First-principles data

Crystal & Symmetry & System & Method & Remark & Result \\
\hline
(010)-oriented HfTiSi4 surface & Amm2 & t_film = 5.4 Å & DFT (PBE) & - & work function 4.5 eV \\
Ga4TeSe3 & P3m1 & - & PBE+D3(BJ) & - & a 3.865 Å; lattice constant c 16.03 Å \\
W2MoS3Se3 & Cm & atomically thin sheet, 2 monolayers & PBE+D3(BJ) & doubtful & CBM depth below vacuum 4.2 eV \\
Mg2CdZnS2O2 & Pm & substitutional nitrogen impurity at the oxygen site (next to 2 Mg), dopant: N, 12.5% & DFT (r2SCAN) & - & net spin magnetic moment per cell 0.999 Bohr magnetons \\
(110)-oriented cubic K2SiF6 surface & - & t_film = 11.4 Å & DFT (LDA) & doubtful: it includes the strain energy of another functional's geometry & γ_surf 0.4 J/m2 \\
NiAs-type SnCu & P63/mmc & (10-10) surface, 3.6 Å film & PBE+D3(BJ) & - & γ_surf 1.0 J/m2 \\
ScInGa2O6 & R3 & Pb substituting for In, 1 in 4 & DFT (PBEsol) & - & a 5.218 Å; lattice constant c 14.09 Å; mean dopant–neighbour distance over the 6 closest atoms 2.341 Å; relative change in mean atomic volume 1.394 % \\
Li3InGa & R3m & (11-20) surface, 4.5 Å film & DFT (PBEsol) & - & work function 3.5 eV \\
(100)-oriented Ga3SbS4 surface & I4/mmm & t_film = 5.5 Å & DFT (LDA) & doubtful: it includes the strain energy of another functional's geometry & γ_surf 0.3 J/m2 \\
MgS2 & R-3m & (11-20) surface, 4.0 Å film & DFT (PBE) & - & γ_surf 0.4 J/m2 \\
Mg3B2O6 & Pnnm & neutral Mg vacancy (site 1 of 2), 44-atom cell & DFT (PBE) & - & net spin magnetic moment per cell 2 Bohr magnetons; highest spin moment of any atom 0.233 Bohr magnetons \\
WMoS4 & P-6m2 & neutral molybdenum on the sulfur site (next to 3 Mo), supercell size: 24 atoms, reference: pure elements & rev-vdW-DF2 & - & formation enthalpy 5.3 eV \\
In3Al2As4Sb & P1 & - & PET-MAD-S 1.6 (machine-learned potential) & - & mean atomic volume 27 Å³/atom \\
(110)-oriented rock-salt LuSe surface & Fm-3m & t_film = 11.9 Å & DFT (PBE) & - & average distance from each atom to its closest neighbor 2.771 Å; geometric slab thickness excluding atomic radii 10.21 Å; shortest interatomic contact 2.716 Å \\
AgCl & - & (001)-oriented slab, slab thickness of about 11 Å & DFT (LDA) & - & CBM depth below vacuum 4.9 eV \\
(10-11)-oriented GeBi2S2Te2 surface & R-3m & t_film = 10.6 Å & DFT (PBE) & doubtful: the gap is so narrow that the bands may be crossed or inverted & computed bandgap 0.0 eV \\
(11-20)-oriented CoCu surface & P-6m2 & t_film = 7.5 Å & DFT (PBE) & - & D(E) averaged from about 0.2 eV below to about 0.2 eV above EF 1.091 states/eV per atom; spin polarization around the Fermi energy -67.46 %; highest spin moment of any atom 1.857 Bohr magnetons \\
sodalite-type MgO & - & neutral interstitial magnesium, 24-site supercell & mBJ & - & computed HOMO-LUMO gap 2.416 eV \\
CoAg2Cu & C2/m & - & EAM (force field) & - & K0 136 GPa \\
(010)-oriented LiCa4GaAs4 surface & Cm & t_film = 4.2 Å & HSE06@PBE & - & computed lowest direct band-gap energy E_dir 1.706 eV \\
(110)-oriented Ba2S3 surface & I4_1md & t_film = 6.2 Å & hybrid DFT (HSE06) & - & ionization energy 4.6 eV \\
(001)-oriented rock-salt LuBi surface & Fm-3m & t_film = 12.3 Å & DFT (PBEsol) & - & average distance from each atom to its closest neighbor 3.033 Å; geometric slab thickness excluding atomic radii 9.605 Å; shortest interatomic contact 2.984 Å \\
BiSbTe3 & P2/m & atomically thin sheet, 1 ML & revPBE+D3(BJ) & - & CBM depth below vacuum 4.2 eV \\
FeI2 & P-3m1 & neutral Fe interstitial, 24-atom cell & r2SCAN+rVV10 & - & highest spin moment of any atom 3.481 Bohr magnetons \\
ZrTiS2Se2 & Pm & substitutional chlorine impurity at the sulfur site (next to 1 Ti and 2 Zr), 1 out of 8 & PBE+D3(BJ) & - & energy of substitution -0.5 eV \\
Ga5P4Sb & I-4m2 & - & DFT (PBEsol) & - & K0 76 GPa \\
ZrNbSi2 & R-3m & - & DFT (PBE) & - & computed bandgap 0.0 eV \\
(001)-oriented NaCl-type CdSe surface & - & t_film = 8.5 Å & DFT (PBEsol) & - & work function 5.0 eV \\
Si4Ge3C & P-43m & As substituting for Ge, 1 in 24 & DFT (r2SCAN) & - & D(E) averaged from about 0.4 eV below to about 0.4 eV above EF 0.078 states/eV per atom \\
NaAgH2F4 & C2/m & (010) surface, 3.5 Å film & HSEsol & - & computed lowest direct band-gap energy E_dir 5.040 eV \\
WMoS3Se & Cm & sheet, 1 layer & PBE+D3(BJ) & - & ΔEf -0.8 eV per atom \\
(010)-oriented TiSiO4 surface & Cmmm & t_film = 6.4 Å & DFT (PBE) & - & ionization energy 7.7 eV \\